{"formula": "hexagonal Al6YLa", "sg": "#187", "case": "neutral La vacancy (V(La)), 48-site supercell, all Δμ = 0 relative to the elemental phases", "xc": "PET-OMAD-S (machine-learned potential)", "defect formation enthalpy ΔH_f [eV]": 2.51}
{"formula": "Si3H", "case": "neutral Si vacancy (V(Si)) (site 2 of 3) in a sheet, 32-atom supercell, Si-rich conditions", "xc": "LDA", "remark": "doubtful", "defect formation enthalpy ΔH_f [eV]": 2.72}
{"formula": "TiTaWN3", "sg": "P3m1", "case": "neutral W-on-Ti antisite, 24-atom cell, from the pure elements", "xc": "r²SCAN", "defect formation enthalpy ΔH_f [eV]": 2.63}
{"formula": "hexagonal ThNa2F6", "sg": "#189", "case": "neutral Th-on-Na antisite (Th(Na)), 27-site supercell, all Δμ = 0 relative to the elemental phases", "xc": "GGA-PBEsol", "defect formation enthalpy ΔH_f [eV]": 4.05}
{"formula": "trigonal TaGe2", "sg": "#153", "case": "neutral Ge vacancy (V(Ge)), 27-atom supercell, Ge-rich conditions", "xc": "GGA-PBE", "remark": "doubtful: it includes the strain energy of another functional's geometry", "defect formation enthalpy ΔH_f [eV]": 0.93}
{"formula": "orthorhombic Ga5BAs6", "sg": "#25", "case": "neutral Ga vacancy (V(Ga)) (site 3 of 3), 24-site supercell, all Δμ = 0 relative to the elemental phases", "xc": "rSCAN", "remark": "doubtful: it includes the strain energy of another functional's geometry", "defect formation enthalpy ΔH_f [eV]": 3.42}
{"formula": "trigonal Ga6P2As3Sb", "sg": "#156", "case": "neutral As-on-P antisite (As(P)) (site 1 of 2), 36-site supercell, all Δμ = 0 relative to the elemental phases", "xc": "LDA", "remark": "doubtful: it includes the strain energy of another functional's geometry", "defect formation enthalpy ΔH_f [eV]": 0.05}
{"formula": "hexagonal GaInSSe", "sg": "#187", "case": "neutral S vacancy (V(S)), 32-site supercell, all Δμ = 0 relative to the elemental phases", "xc": "PBE+D3(BJ)", "remark": "doubtful", "defect formation enthalpy ΔH_f [eV]": 3.35}
{"formula": "monoclinic Ni3Co4VSi4", "sg": "#6", "case": "neutral Si-on-Ni antisite (Si(Ni)) (site 3 of 3), 24-site supercell, all Δμ = 0 relative to the elemental phases", "xc": "r²SCAN", "defect formation enthalpy ΔH_f [eV]": 0.47}
{"formula": "trigonal WNbSSe3", "sg": "#156", "case": "neutral Se vacancy (V(Se)) (site 1 of 3), 24-site supercell, all Δμ = 0 relative to the elemental phases", "xc": "PBE+D3(BJ)", "defect formation enthalpy ΔH_f [eV]": 3.42}
{"formula": "trigonal GaIn2As2Sb", "sg": "#156", "case": "neutral Sb-on-Ga antisite (Sb(Ga)) (next to 3 As and 1 Sb), 36-site supercell, all Δμ = 0 relative to the elemental phases", "xc": "PBE+D3", "remark": "doubtful: it includes the strain energy of another functional's geometry", "defect formation enthalpy ΔH_f [eV]": 1.53}
{"formula": "trigonal SnTiS4", "sg": "#156", "case": "neutral S self-interstitial (S(i)), 24-site supercell, all Δμ = 0 relative to the elemental phases", "xc": "LDA", "defect formation enthalpy ΔH_f [eV]": 0.54}
{"formula": "orthorhombic TiHfGe2O8", "sg": "#71", "case": "neutral O vacancy (V(O)) (next to 1 Ge, 1 Hf and 1 Ti), 36-site supercell, all Δμ = 0 relative to the elemental phases", "xc": "PW91", "remark": "doubtful: it includes the strain energy of another functional's geometry", "defect formation enthalpy ΔH_f [eV]": 4.63}
{"formula": "triclinic SiO2", "sg": "#1", "case": "neutral O vacancy (V(O)) (site 5 of 8), 24-atom supercell, Si-rich conditions", "xc": "GGA-PBEsol", "defect formation enthalpy ΔH_f [eV]": 1.42}
{"formula": "tetragonal SnHfTe4", "sg": "#82", "case": "neutral Sn vacancy (V(Sn)), (001) biaxial strain ε = -1.2%, 30-atom cell, relative to the pure elements", "xc": "GGA-PBEsol", "remark": "doubtful: it includes the strain energy of another functional's geometry", "defect formation enthalpy ΔH_f [eV]": 1.01}
{"formula": "Ge3Si5", "sg": "Amm2", "case": "neutral Si interstitial, under +4.5% of biaxial strain in the (001) plane, 32-atom cell, Ge-rich", "xc": "MS2", "remark": "doubtful: it includes the strain energy of another functional's geometry", "defect formation enthalpy ΔH_f [eV]": 3.78}
{"formula": "Pt4GeSi3", "sg": "Pmc21", "case": "neutral Si interstitial, 32-atom cell, from the pure elements", "xc": "GGA-PBEsol", "defect formation enthalpy ΔH_f [eV]": 3.62}
{"formula": "LaCu2In", "sg": "Fm-3m", "case": "neutral In-on-La antisite, 32-atom cell, from the pure elements", "xc": "r²SCAN", "remark": "doubtful: it includes the strain energy of another functional's geometry", "defect formation enthalpy ΔH_f [eV]": 1.26}
{"formula": "tetragonal KO4I", "sg": "#88", "case": "neutral interstitial Cu atom (Cu(i)), 24-site supercell, all Δμ = 0 relative to the elemental phases", "xc": "GGA-PBE", "remark": "doubtful", "defect formation enthalpy ΔH_f [eV]": -0.45}
{"formula": "ZrTi2N3", "sg": "I4/mmm", "case": "neutral Ti-on-Zr antisite, 30-atom cell, from the pure elements", "xc": "GGA-PBEsol", "remark": "doubtful: it includes the strain energy of another functional's geometry", "defect formation enthalpy ΔH_f [eV]": 0.07}
{"formula": "half-Heusler MgPtSb", "sg": "F-43m", "case": "neutral Sb-on-Pt antisite, 24-atom cell, from the pure elements", "xc": "PET-MAD-S 1.6 (machine-learned potential)", "defect formation enthalpy ΔH_f [eV]": 2.84}
{"formula": "rhombohedral NiFe", "sg": "#166", "case": "neutral interstitial O atom (O(i)), 32-atom supercell, Ni-rich conditions", "xc": "r²SCAN+rVV10", "remark": "doubtful: it includes the strain energy of another functional's geometry", "defect formation enthalpy ΔH_f [eV]": -0.15}
{"formula": "cubic Zr3SiO8", "sg": "#215", "case": "neutral Zr vacancy (V(Zr)), 48-site supercell, all Δμ = 0 relative to the elemental phases", "xc": "r²SCAN+rVV10", "remark": "doubtful: it includes the strain energy of another functional's geometry", "defect formation enthalpy ΔH_f [eV]": 16.90}
{"formula": "CdZn4O5", "sg": "Cm", "case": "neutral Zn vacancy (site 3 of 4), 30-atom cell, from the pure elements", "xc": "MACE-MPA-0 (machine-learned potential)", "defect formation enthalpy ΔH_f [eV]": 5.16}